Simulation summary

- Th3SnGe (space group Cmmm): r2SCAN formation energy -0.7 eV per atom
- Zr3Co4Sn3 (space group Imm2): r²SCAN+rVV10 formation energy -0.4 eV per atom